{"compound": "alpha-CaF2", "method": "PBE", "harmonic mean of the directional hole effective masses [m_0]": 2.041}
{"compound": "NaSbN2", "space_group": "R-3m", "method": "LDA", "harmonic mean of the directional hole effective masses [m_0]": 1.657}
{"compound": "rutile SnO2", "system": "under 3 GPa", "method": "PBE", "harmonic mean of the directional hole effective masses [m_0]": 1.242}
{"compound": "C1 Ge1", "space_group": "R-3m, no. 166", "system": "+2.4% strain along [0001], no Poisson relaxation", "method": "GFN1-xTB (tight binding)", "harmonic mean of the directional hole effective masses [m_0]": 0.216, "strain energy E_s [meV/atom]": 7.657, "tension-positive uniaxial stress [GPa]": 7.581}